DFT results

Crystal; Functional; ΔE vs. initial structure [eV]
m-HfO2 with 1 F, 3 O and 1 Si added and 1 Hf removed (q = −1, structure 069426); PBEsol; 0.14
Si: silicon with 1 N and 2 S added, and 4 Si removed, in charge state +1, structure 315e87; PBEsol; -1.15
GaN: the GaN(10−10) surface with 4 Mg added and 3 Ga removed, structure 52d069; DFT-r2SCAN; -0.24
SiO2: α-quartz with 1 N and 1 O added, in charge state −2, structure 25f4a2; PBEsol; -0.66